Formula, Space group, Functional, Γ-point spin-phonon shift [cm-1], Minimum zone-centre optical phonon frequency over the two magnetic orderings [cm-1]
MnTe, F-43m, r2SCAN+rVV10, 2, 191